Calculated properties

When Se6 Sn2 Ta1 [C2/m, no. 12] is calculated with r2SCAN+rVV10, the electrons per atom (filled shells, Sn 5s) is 1.4, the band centre from the Fermi level (filled shells, Sn 5s) is -7.88 eV, the electrons per atom (filled shells, Sn 5p) is 2.0, the electrons per atom (filled shells, Ta 5d) is 3.6, the electrons per atom (filled shells, Se 4p) is 4.4 and the band centre from the Fermi level (filled shells, Se 4p) is -3.04 eV.
We ran r2SCAN meta-GGA on In1 Nb14 Ta1 [P4/mmm, no. 123] and found that its reflectance (450 nm) is 52 %, its reflectance (550 nm) is 59 %, its reflectance (633 nm) is 67 % and its reflectance (650 nm) is 68 %.
We ran r2SCAN+rVV10 on P1 Se2 Sn6 Te3 [C2/m, no. 12] and found that its electrons per atom (filled shells, Sn 5s) is 1.8, its band centre from the Fermi level (filled shells, Sn 5s) is -6.17 eV, its electrons per atom (filled shells, Sn 5p) is 1.9, its electrons per atom (filled shells, P 3p) is 3.7, its band centre from the Fermi level (filled shells, P 3p) is -3.23 eV and its electrons per atom (filled shells, Te 5s) is 1.8.
When H3 O3 P1 [Pna2_1, no. 33] is calculated with r2SCAN+rVV10, the volume is 10 Å³ per atom.
When Au1 Ba2 Pd1 Sb2 [P-6m2, no. 187] is calculated with r2SCAN+rVV10, the interband ε2 (3 eV) is 6.9 and the interband ε2 (5 eV) is 6.7.
When Fe14CoGe [Cmmm] is calculated with r2SCAN meta-GGA, the states at the Fermi level is 0.49 per eV per atom.
When CrMnRu4Ga2 [P4/mmm] is calculated with r2SCAN meta-GGA, the log moment slope with log volume is 2.03 and the hydrostatic bulk modulus is 223 GPa.
When C4 O3 Ti8 [C2/m, no. 12] is calculated with r2SCAN meta-GGA, the absorption of a small sphere in water (400 to 700 nm) is 22 μm²/μm³ and the absorption of a small sphere in water (700 to 1350 nm) is 5.4 μm²/μm³.
We ran r2SCAN+rVV10 on Ag1 Ba1 Te3 Y1 [P2_1/m, no. 11] and found that its energy above hull is 8 meV/atom, its cohesive energy is 4.36 eV/atom, its density is 5.97 g/cm³ and its formation energy with spin-orbit coupling is -1.477 eV/atom.
When Pt7 Si2 Y1 [I4/mmm, no. 139] is calculated with r2SCAN meta-GGA, the absorption of a small sphere in water (400 to 700 nm) is 12 μm²/μm³ and the absorption of a small sphere in water (700 to 1350 nm) is 5.4 μm²/μm³.
We ran r2SCAN+rVV10 on Dy2 Rb3 Te6 Tm1 [C2/m, no. 12] and found that its nearest neighbours (Tm–Te) is 3.06 Å, its nearest neighbours (Dy–Te) is 3.09 Å and its nearest neighbours (Rb–Te) is 3.60 Å.
When Ga1 Ru5 Y6 [Immm, no. 71] is calculated with r2SCAN meta-GGA, the nearest neighbours (Y–Ru) is 2.92 Å and the nearest neighbours (Y–Ga) is 3.01 Å.
We ran r2SCAN meta-GGA on dimolybdenum nitride [Pbcn, no. 60] and found that its colour CIELAB (L*) is 80, its colour CIELAB (a*) is 2, its colour CIELAB (b*) is 2 and its colour CIELAB (C*) is 3.
We ran r2SCAN meta-GGA on Al1 Ca3 N3 [P2_1/c, no. 14] and found that its electron mass (at 13° from c) is 0.40 m_e, its electron mass (along b) is 0.43 m_e and its electron mass (at 13° from the normal to the bc plane) is 0.53 m_e.
We ran HSE06 hybrid DFT on Ag2 Cl6 Cu1 Na2 [C2/m, no. 12] and found that its computed band gap is 1.7 eV.
When Se (amorphous) is measured, the electronic permittivity is 5.95 (square of refractive index). When Se (amorphous, glassy) is measured, the refractive index is 2.94 (at 400 nm). When Se (trigonal, P3121) is measured, the size of the birefringence is 1.04. We ran r2SCAN+rVV10 shifted to the HSE06 gap on selenium [Cc, no. 9] and found that its refractive index at long wavelengths is 3.23, its electronic permittivity is 10.4, its refractive index at 589 nm is 4.20, its birefringence at long wavelengths is 1.012, its birefringence at 589 nm is 1.413 and its onset of direct absorption at 1 per μm is 1.44 eV.
We ran r2SCAN meta-GGA on Au1 In6 La1 [P4/mmm, no. 123] and found that its absorption of a small sphere in water (400 to 700 nm) is 11 μm²/μm³ and its absorption of a small sphere in water (700 to 1350 nm) is 4.0 μm²/μm³.
We ran r2SCAN meta-GGA on Ag1 Cu4 La5 [P4/mmm, no. 123] and found that its nearest neighbours (La–Cu) is 3.14 Å and its nearest neighbours (La–Ag) is 3.30 Å.
When B1 Na1 O8 S2 [P2/c, no. 13] is calculated with r2SCAN meta-GGA, the hole mass (at 8° from [10−1]) is 4.1 m_e, the hole mass (at 21° from the normal to the bc plane) is 5.5 m_e and the hole mass (along b) is 8.5 m_e.
When Ir1 Pd1 Zr3 [Cmcm, no. 63] is calculated with r2SCAN meta-GGA, the interband ε2 (3 eV) is 12 and the interband ε2 (5 eV) is 12.
We ran r2SCAN meta-GGA on In8 Ir1 Sc2 [P4/mmm, no. 123] and found that its electrons per atom (filled shells, Sc 3d) is 2.0, its band centre from the Fermi level (filled shells, Sc 3d) is -1.84 eV, its electrons per atom (filled shells, Ir 5d) is 8.2, its band centre from the Fermi level (filled shells, Ir 5d) is -2.83 eV, its electrons per atom (filled shells, In 5s) is 1.1 and its band centre from the Fermi level (filled shells, In 5s) is -5.97 eV.
When ZnGeN2 [P21/c] is calculated with r2SCAN meta-GGA, the electron mass (at 17° from the normal to the ab plane) is 0.20 m_e and the electron mass (across that direction) is 0.22 m_e.
When K2 Ni1 O2 [I4/mmm, no. 139] is calculated with r2SCAN+U, the electrons per atom (filled shells, K 3p) is 6.0, the band centre from the valence band top (filled shells, K 3p) is -12.06 eV, the electrons per atom (filled shells, Ni 3d) is 8.2, the band centre from the valence band top (filled shells, Ni 3d) is -2.51 eV, the electrons per atom (filled shells, O 2p) is 5.1 and the band centre from the valence band top (filled shells, O 2p) is -1.41 eV.
When Ag1 As2 Ni1 [P-3m1, no. 164] is calculated with r2SCAN meta-GGA, the field gradient Vzz (Ni) is -0.76 ×10²¹ V/m², the field gradient's asymmetry (Ni) is 0.00, the quadrupole coupling size (Ni) is 2.96 MHz, the highest NQR line (Ni) is 1.48 MHz, the field gradient Vzz (Ag) is -6.78 ×10²¹ V/m² and the field gradient's asymmetry (Ag) is 0.00.